Calculated properties

crystal & case & method & remark & stable charge with the Fermi level at the VBM of β-Ga2O3 [e] & stable charge with the Fermi level at the CBM of β-Ga2O3 [e] \\
\hline
O vacancy with added 2 H near the interface of amorphous Al2O3 on β-Ga2O3(-201) & 1.1 Å into the β-Ga2O3 from interface 1 & HSE06 & one site in one model; shallow levels aren't counted; the passivant doesn't stay bonded at the defect; includes a wider rearrangement of the stack & 4 & 2 \\